crystal, symmetry, functional, result
spinel zinc indate, Fd-3m, r2SCAN meta-GGA, rms vibrational amplitude of zinc along a single axis at T = 0 K 0.042 Å; rms vibrational amplitude of indium along a single axis at T = 0 K 0.033 Å; rms vibrational amplitude of oxygen along a single axis at T = 0 K 0.053 Å
sigma-phase Ta2Al, -, r2SCAN meta-GGA, rms vibrational amplitude of tantalum along a single axis at T = 298 K 0.058 Å; rms vibrational amplitude of aluminum along a single axis at T = 298 K 0.067 Å
CuGa2AsTe2, I-4m2, HSE06 with spin–orbit coupling, thermoelectric power of the undoped crystal at 600 K with density-of-states scattering -622 uV/K; thermoelectric power of the undoped crystal at 900 K with density-of-states scattering -404 uV/K
Cu3V4S8, Cm, r2SCAN meta-GGA, bulk modulus B 85 GPa